DFT results

Q: What does r2SCAN give for B on Mg's site next to a vacancy of O in MgO (Fm-3m) (charge +1) (remark: such values missed their lab check, which had only other elements; the frozen core may make Mg's shifts 10 to 20% too large)?
A: The initial-state Mg 2p core-level binding-energy shift relative to the perfect crystal, averaged over 2 atoms 2.1 Å from the defect center is 0.71 eV, the initial-state Mg 2p core-level binding-energy shift relative to the perfect crystal, averaged over 2 atoms 2.5 Å from the defect center is 0.48 eV, the Mg 2p binding energy shift relative to defect-free bulk in the initial-state approximation (single atom 3.0 Å from the defect centre) is 0.67 eV, the Mg 2p binding energy shift relative to defect-free bulk in the initial-state approximation (single atom 3.1 Å from the defect centre) is 0.73 eV and the initial-state Mg 2p core-level binding-energy shift relative to the perfect crystal, averaged over 2 atoms 4.3 Å from the defect center is 0.70 eV.